Crystal, Symmetry, Method, Calculated difference between the lowest direct and fundamental band gaps (E_dir − E_g) in DD-RSH-CAM [eV]
Ba2SbH, P4/nmm, DD-RSH-CAM with spin-orbit coupling, 0.00
calcite-type AlBO3, -, DD-RSH-CAM, 0.11
Fr3InCl6, R-3c, DD-RSH-CAM with spin-orbit coupling, 0.00
Tl2GeS3, P-1, DD-RSH-CAM with spin-orbit coupling, 0.20
K2Ge2O5, R3, DD-RSH-CAM with spin-orbit coupling, 0.00
NaCuSe, P4/nmm, DD-RSH-CAM with spin-orbit coupling, 0.00
KAlSiS4, I-4, DD-RSH-CAM, 0.10
cotunnite (PbCl2), Pnma, DD-RSH-CAM with spin-orbit coupling, 0.18
BaP3, P21/c, DD-RSH-CAM with spin-orbit coupling, 0.11
Pb3Zn3WO6(PO4)2, P321, DD-RSH-CAM with spin-orbit coupling, 0.07
1T-SnSe2, P-3m1, DD-RSH-CAM with spin-orbit coupling, 0.63
BaBeP2O7, C2, DD-RSH-CAM with spin-orbit coupling, 0.26
rock-salt AgCl, Fm-3m, DD-RSH-CAM with spin-orbit coupling, 2.02
scheelite-type NaIO4, I41/a, DD-RSH-CAM with spin-orbit coupling, 0.00
RbKAgAs, Ama2, DD-RSH-CAM with spin-orbit coupling, 0.07
Pb2AlBr7, P31m, DD-RSH-CAM with spin-orbit coupling, 0.12